First-principles data

Compound; Space group; Functional; Result
Li3(NH)(NH2); Pm; r²SCAN; "number of electrons in occupied 2p states per N atom 4.6; N 2p-band center vs. VBM (occupied states) -2.68 eV; number of electrons in occupied 1s states per H atom 0.4; H 1s-band center vs. VBM (occupied states) -6.25 eV"
Ni3MoTe4; P-43m; r2SCAN + spin-orbit coupling; "orbital moment per Ni atom (M ∥ a) 0.032 μ_B; orbital moment per Mo atom (M ∥ a) -0.013 μ_B"
Al(TeO3)F; P2_1/c; r²SCAN; "distance to the convex hull 0.0 meV/atom; cohesive energy per atom 4.89 eV atom⁻¹; ρ_calc 5.04 g/cc; heat of formation with spin-orbit effects included -2.334 eV atom⁻¹"
Y2Ni2Ge; C2/c; r²SCAN; "C44 42.2 GPa; C55 46.4 GPa; C66 39.5 GPa; C15 -10.1 GPa; C25 5.8 GPa; C35 -12.6 GPa"